Computed values

Q: What does ωB97M-V//r2SCAN+rVV10 give for CF4 adsorbed on Si(100)-(2×1) with one NH2 and one H per dimer, all NH2 on the same side of the row (molecular adsorption, coverage 0.85 nm⁻²) (remark: not checked against measurements)?
A: The adsorption energy (negative if bound) is -0.17 eV.

Task: estimate the r2SCAN+rVV10 in VASP result for MeSH adsorbed on fluorinated monoclinic HfO2(-111), with 18.3 F per nm² (coverage 0.76 per nm², intact) (remark: not checked against measurements; the surface is metastable, as it has a lower form; a bond of the surface opens).
Answer: adsorption energy (negative if bound) -0.95 eV

Task: estimate the RPBE-D3//r2SCAN+rVV10 result for SiH2(NMe2)2 adsorbed on hydroxylated α-Al2O3(0001), with 15.3 bridging OH per nm² (molecular adsorption, coverage 0.73 nm⁻²) (remark: not checked against measurements).
Answer: adsorption energy (negative if bound) -0.73 eV

Task: estimate the ωB97M-V//r2SCAN+rVV10 result for AlCl3 on a fluorinated bixbyite In2O3(111) slab with 3.4 F in bridging sites per nm² (molecular adsorption, coverage 0.56 nm⁻²) (remark: not checked against measurements; counts from the monomer, though the vapour can be largely dimers; a bond of the surface opens).
Answer: adsorption energy (negative if bound) -2.83 eV

Task: estimate the RPBE-D3//r2SCAN+rVV10 result for benzotriazole adsorbed on α-cristobalite SiO2(101) with 4.9 single silanols per nm² (molecular adsorption, coverage 0.61 nm⁻²) (remark: the same calculation in r2SCAN+rVV10 missed its lab check).
Answer: adsorption energy (negative if bound) -0.97 eV

Task: estimate the r2SCAN+rVV10 result for hexafluoroacetylacetone (enol) adsorbed on a free monolayer of MoS2 (coverage 0.72 per nm², intact) (remark: not checked against measurements).
Answer: adsorption energy (negative if bound) -0.58 eV

Q: What does r2SCAN+rVV10 give for SiCl4 on m-ZrO2(-111) bearing 2.3 singly coordinated OH, 2.3 bridging OH and 2.3 molecular H2O per nm² (molecular adsorption, coverage 0.75 nm⁻²) (remark: not checked against measurements; at best metastable, as a reacted form is lower in r2SCAN+rVV10; a bond of the surface opens)?
A: The adsorption energy (negative if bound) is -1.54 eV.

Q: What does rev-vdW-DF2//r2SCAN+rVV10 give for (2,4-dimethylpentadienyl)(ethylcyclopentadienyl)ruthenium adsorbed on amorphous Si3N4 with 4.3 NH2 and 4.3 NH per nm² (molecular adsorption, coverage 0.86 nm⁻²) (remark: not checked against measurements; one small patch, and a learned potential made the glass; the surface is metastable, as it has a lower form)?
A: The adsorption energy (negative if bound) is -0.84 eV.

Q: What does rev-vdW-DF2 give for AlHBr2(ads) on W(110) (remark: this method missed its lab check; some starts fell apart, so it may be short-lived)?
A: The adsorption energy E_ads (negative = bound) is -2.99 eV and the formation energy E_f with respect to solid aluminum and gaseous HBr and H2 is -4.64 eV.

Task: estimate the r2SCAN+rVV10//rev-vdW-DF2 result for C2H4 adsorbed on Ru(10-11) (remark: the same calculation in rev-vdW-DF2 missed its lab check).
Answer: adsorption energy E_ads (negative = bound) -1.90 eV and E_f (vs. CH4(g), H2(g)) 0.71 eV

Task: estimate the r2SCAN+rVV10 result for HfCl4 adsorbed on bare tetragonal SrTiO3(001), SrO-ended (coverage 0.83 per nm², intact) (remark: not checked against measurements; the real surface's reconstruction is left out; a bond of the surface opens).
Answer: adsorption energy (negative if bound) -4.56 eV

Task: estimate the rev-vdW-DF2 result for AlH(CH3)Br adsorbed on the (110) facet of Al3Ta with Al as the terminating layer (remark: this method missed its lab check).
Answer: adsorption energy E_ads (negative = bound) -2.06 eV and energy of formation from Al(s), HBr(g), CH4(g) and H2(g) -2.08 eV

Task: estimate the rev-vdW-DF2 result for Al(NMe2)3 adsorbed on bare cubic TaN(100), distorted (molecular adsorption, coverage 0.65 nm⁻²) (remark: the same calculation in r2SCAN+rVV10 missed its lab check; the thin slab distorts; counts from the monomer, though the vapour can be largely dimers; the surface is metastable, as it has a lower form).
Answer: adsorption energy (negative if bound) -3.63 eV

Q: What does ωB97M-V//r2SCAN+rVV10 give for atomic N adsorbed on fluorinated anatase TiO2(101), with 5.2 terminal F and 5.2 bridging F per nm² (0.86 adsorbates per nm²) (remark: not checked against measurements; a bond of the surface opens)?
A: The adsorption energy (negative if bound) is -0.71 eV and the E_ads (vs. ½ N2) is 4.30 eV.

Task: estimate the r2SCAN+rVV10 result for ethanethiol on the clean Ir(111) surface (molecular adsorption, coverage 0.98 nm⁻²) (remark: this method missed its lab check).
Answer: adsorption energy (negative if bound) -1.70 eV

Q: What does vdW-DF2 give for HNEtMe adsorbed on bare NiAl(110) (coverage 1.08 per nm², intact) (remark: the same calculation in r2SCAN+rVV10 missed its lab check)?
A: The adsorption energy (negative if bound) is -0.82 eV.

Task: estimate the HSE06-D3//r2SCAN+rVV10 result for OH/h-BN (freestanding monolayer) (molecular adsorption, coverage 0.74 nm⁻²) (remark: not checked against measurements).
Answer: adsorption energy (negative if bound) -0.26 eV

Q: What does RPBE give for GeH4 on bare C54-phase TiSi2(001) (molecular adsorption, coverage 0.64 nm⁻²) (remark: not checked against measurements; partly dissociated, with a bond stretched by over 18%; the thin slab distorts; the surface is metastable, as it has a lower form; at best metastable, as a reacted form is lower in r2SCAN+rVV10)?
A: The adsorption energy (negative if bound) is 0.11 eV.

Q: What does r2SCAN+rVV10 give for MeCHO adsorbed on Co(0001), with a full layer of H in fcc hollows (molecular adsorption, coverage 1.19 nm⁻²) (remark: not checked against measurements; at best metastable, as a reacted form is lower in r2SCAN+rVV10)?
A: The adsorption energy (negative if bound) is -0.29 eV.

Q: What does rev-vdW-DF2 give for SiH(NMe2)3 adsorbed on TiN(111), with a full layer of O in the places of the next N, and H on one O in three (molecular adsorption, coverage 1.08 nm⁻²) (remark: not checked against measurements; an idealized termination)?
A: The adsorption energy (negative if bound) is -1.02 eV.

Task: estimate the r2SCAN+rVV10 result for MeCHO adsorbed on bare β-Mo2N(001) (molecular adsorption, coverage 0.69 nm⁻²) (remark: this method missed its lab check; the surface is metastable, as it has a lower form).
Answer: adsorption energy (negative if bound) -2.23 eV

Task: estimate the rev-vdW-DF2//r2SCAN+rVV10 result for atomic N adsorbed on bare Si0.5Ge0.5(100), with buckled dimers (p(2×2)) (0.82 adsorbates per nm²) (remark: the same calculation in r2SCAN+rVV10 missed its lab check; the gap nearly closes, so it's sensitive to the cell and method; one random arrangement of the alloy; a bond of the surface opens).
Answer: adsorption energy (negative if bound) -5.33 eV and E_ads (vs. ½ N2) -0.18 eV

Task: estimate the r2SCAN+rVV10 result for SiCl4 on hydroxylated β-Ga2O3(010) with 5.8 nm⁻² terminal and 5.8 nm⁻² bridging OH (molecular adsorption, coverage 0.73 nm⁻²) (remark: not checked against measurements; at best metastable, as a reacted form is lower in r2SCAN+rVV10; a bond of the surface opens).
Answer: adsorption energy (negative if bound) -1.20 eV

Q: What does ωB97M-V//r2SCAN+rVV10 give for H2 on the Ge(100)-(2×1):Cl surface, one Cl on every dimer atom (molecular adsorption, coverage 0.78 nm⁻²) (remark: not checked against measurements)?
A: The adsorption energy (negative if bound) is -0.05 eV.